First-principles data

Compound, Case, Method, Remark, Result
"SiO2(101) (α-cristobalite, single SiOH: 4.9 nm⁻²)", "C atom (in C5H13O2Si; bonded to 3 H and O; one of 2 alike) of the adsorbed product of the step O-H* + Si(nPr)(OMe)3 → O-Si(nPr)(OMe)2* + MeOH, coverage 0.61 per nm²", PBEsol ΔSCF on r2SCAN+rVV10 geometries, not checked against measurements; the product may have lower forms, "core-level C 1s binding-energy shift (relative to C bonded to 3 H and O in gaseous Si(nPr)(OMe)3, a mean over 3 such atoms) 0.08 eV"
bare monoclinic HfO2(-111), "C atom (bonded to 3 H and Pt, and to Hf of the surface) of intact adsorbed Pt(MeCp)Me3, coverage 0.76 per nm²", HSE06 ΔSCF on r2SCAN+rVV10 geometries, not checked against measurements, core-level C 1s binding-energy shift (relative to C bonded to 3 H and Pt in gaseous Pt(MeCp)Me3) 0.15 eV
"Al2O3 (amorphous, bare surface)", "C atom (in C2H5; bonded to 2 H and C, and to Al of the surface) of reacted ZnEt2 (split into C2H5Zn (on O) and C2H5 (on Al)), coverage 0.90 per nm²", r2SCAN ΔSCF on r2SCAN+rVV10 geometries, "not checked against measurements; one small patch, and a learned potential made the glass; other products may be lower", "C 1s CLS relative to C bonded to 2 H, C and Zn in gas-phase DEZ -0.51 eV; initial-state component of the C 1s BE shift referenced to C with 2 H, C and Zn neighbors in gaseous Zn(C2H5)2 0.16 eV; final-state (screening) part of the C 1s shift (relative to C bonded to 2 H, C and Zn in gaseous ZnEt2) -0.67 eV"